First-principles data

Q: What does r2SCAN+U give for Ac3FeAl2O9 (space group C2/m, #12)?
A: The volume is 11.9 Å³/atom.

Task: estimate the HSE06 hybrid DFT result for ordered CdGe0.5Si0.5N2 (space group Pc, #7).
Answer: computed band gap 2.60 eV

Task: estimate the r2SCAN meta-GGA result for the (110) face of Co5Pt4 (space group I4/mmm, #139).
Answer: surface energy 1.86 J/m2

Task: estimate the r2SCAN meta-GGA result for YbNi4In (space group F-43m, #216).
Answer: energy of formation -0.30 eV/atom

Q: What does HSE06 hybrid DFT give for Tl9GaTi3O12 (space group Pm, #6)?
A: The computed band gap is 2.34 eV.

Task: estimate the r2SCAN+rVV10 result for Ba3SrC6 (space group P1).
Answer: net moment 0.00 μB/atom

Q: What does r2SCAN+rVV10 give for KGdAc2O4I2 (space group P4/mmm, #123) (remark: the magnetic order is undecided)?
A: The largest atomic moment is 6.92 μB, the magnetisation is 0.34 T and the lead of parallel spins over the best other order is 0.0 meV per magnetic atom.

Task: estimate the r2SCAN meta-GGA result for cubic EuF2 (remark: the magnetic order is undecided).
Answer: largest atomic moment 6.78 μB, magnetisation 1.67 T and lead of parallel spins over the best other order 1 meV per magnetic atom

Q: What does r2SCAN meta-GGA give for interstitial H (H_i) in Y6Ni16SnGe6 (space group Fm-3m, #225)?
A: The change of the cell's net moment with one H atom added is 0.00 μB.

Q: What does RPBE give for the (001) surface of Mn2AlSi (space group I4/mmm) (slab: large)?
A: The adsorption energy of H by RPBE is -0.50 eV, the adsorption energy of N by RPBE is -1.29 eV and the adsorption energy of H less that of N by RPBE is 0.79 eV.

Task: estimate the r2SCAN meta-GGA result for La2AlIrO6 (space group P21/c, #14).
Answer: density 8.33 g/cm³, energy above competing phases 53 meV/atom and cohesive energy 6.47 eV/atom

Q: What does r2SCAN meta-GGA give for Li17In21O40 (space group Cm)?
A: The shear modulus is 59 GPa and the Young's modulus is 150 GPa.

Task: estimate the diffusion Monte Carlo on cohesion (with LDA's fixed nodes) result for ScSbO3 (space group R-3, #148).
Answer: cohesive energy by diffusion Monte Carlo 5.55 eV per atom

Q: What does r2SCAN+D4 give for BiZnO2Cl (space group P4mm)?
A: The volume is 17.7 Å³/atom.

Task: estimate the r2SCAN meta-GGA result for Na3Pt5 (space group P4/mmm, #123).
Answer: energy of formation -0.08 eV/atom

Q: What does r2SCAN+rVV10 give for the (01-15) face of Zr15Ag2Hg2Sb (space group R-3c, #167)?
A: The surface energy is 1.98 J/m2.

Task: estimate the r2SCAN meta-GGA result for TiWFe4Al2 (space group P4/mmm, #123).
Answer: bulk modulus 237 GPa

Q: What does r2SCAN meta-GGA give for NaLa7Bi7IO32 (space group P2, #3)?
A: The energy of formation is -1.96 eV/atom.

Task: estimate the r2SCAN meta-GGA result for the (0001) face of Pd4Pb (space group R-3m, #166).
Answer: surface energy 1.00 J/m2

Q: What does r2SCAN meta-GGA give for Ta6In3C4 (space group R3m, #160)?
A: The bulk modulus is 168 GPa.

Q: What does HSE06 hybrid DFT give for K2Na4Sr12O15 (space group P-3m1, #164)?
A: The computed least direct gap is 2.09 eV.

Q: What does HSE06 hybrid DFT give for SnTe (space group I4/m, #87)?
A: The computed least direct gap is 1.09 eV.
Experiment gives SnTe (rock-salt, Fm-3m) a band gap of 0.3 eV (0 K, direct).

Q: What does HSE06 hybrid DFT give for CuGaTeS (space group Cc, #9)?
A: The volume is 22.9 Å³/atom.

Task: estimate the G0W0@r2SCAN result for Rb2Pb2Ti2O7 (space group P-3m1, #164).
Answer: computed excess of the least direct gap over the band gap by G0W0, before the exciton 0.27 eV

Q: What does HSE06 hybrid DFT give for BaTcO3 (space group P63/mmc, #194)?
A: The computed band gap is 2.87 eV.

Q: What does r2SCAN meta-GGA give for interstitial H (H_i) in WNiBe (space group Ama2, #40)?
A: The binding energy of one added H atom is -0.21 eV, the volume that one added H atom takes up is 2.7 Å³ and the change of the cell's net moment with one H atom added is 0.00 μB.

Task: estimate the HSE06 hybrid DFT result for Cs2Nb3F9 (space group C2/m, #12).
Answer: computed least direct gap 2.26 eV

Task: estimate the r2SCAN meta-GGA result for MnCo4Ga3 (space group Pmmm, #47).
Answer: net moment 0.64 μB/atom

Task: estimate the r2SCAN meta-GGA result for the (110) face of ordered Mg0.5Zn0.5SiP2 (space group I-4, #82).
Answer: surface energy 0.91 J/m2

Q: What does r2SCAN+rVV10 give for the (101) face of AgCuZnSnTe4 (space group I-4, #82)?
A: The surface energy is 0.49 J/m2.

Q: What does r2SCAN+rVV10 give for MgSnBi2 (space group I-42d)?
A: The net moment is 0.00 μB/atom.

Q: What does r2SCAN+rVV10 give for Cu3ZnTi24Se48I (space group Pm)?
A: The density is 4.77 g/cm³, the energy above competing phases is 27 meV/atom, the cohesive energy is 4.63 eV/atom and the states at Fermi level is 0.36 per eV per atom.